At the ωB97X-D3(BJ) level, the vapor-phase conversion of MoF5 and SiH2Cl2 into MoClF4 and SiH2ClF by exchange of ligands shows a Mo-Cl distance (new bond in the first product) of 2.21 Å, a Mo-Cl Mayer bond order (new bond in the first product) of 1.17, a Hirshfeld charge on the Mo in the first product of 0.98 e, a Si-F distance (new bond in the second product) of 1.59 Å, a Si-F Mayer bond order (new bond in the second product) of 1.11 and a Hirshfeld charge on the Si in the second product of 0.44 e.

At the ωB97X-D3(BJ) level, MoOCl4 + SiH2 → MoO(SiH2Cl)Cl3 (insertion, gas phase) (remark: a species has a lower, rearranged form) shows a Mo-Cl distance (broken bond, in the product) of 3.56 Å, a Mo-Cl Mayer bond order (broken bond, in the product) of 0.06, a Mo-Si distance (new bond in the product) of 2.55 Å, a Mo-Si Mayer bond order (new bond in the product) of 0.83, a Si-Cl distance (new bond in the product) of 2.05 Å and a Si-Cl Mayer bond order (new bond in the product) of 1.15.

According to ωB97X-D3(BJ), the post-reactive complex for MoCl4 + SiH2I2 → MoCl3I + SiH2ClI (ligand exchange, gas phase) (spin triplet) has a Mo-Cl distance (bond that the reaction breaks) of 2.72 Å, a Mo-Cl Mayer bond order (bond that the reaction breaks) of 0.34, a Si-I distance (bond that the reaction breaks) of 3.81 Å, a Si-I Mayer bond order (bond that the reaction breaks) of 0.00, a Mo-I distance (bond that the reaction forms) of 2.56 Å and a Mo-I Mayer bond order (bond that the reaction forms) of 1.19.

At the ωB97X-D3(BJ) level, the vapor-phase conversion of MoCl5 and Al(CH3)3 into Mo(CH3)Cl4 and Al(CH3)2Cl by exchange of ligands shows a Mo-Cl distance (reacting bond in the first reactant) of 2.28 Å, a Mo-Cl Mayer bond order (reacting bond in the first reactant) of 1.13, a Hirshfeld charge on the Mo in the first reactant of 0.65 e, a Al-C distance (reacting bond in the second reactant) of 1.96 Å, a Al-C Mayer bond order (reacting bond in the second reactant) of 1.05 and a Hirshfeld charge on the Al in the second reactant of 0.59 e.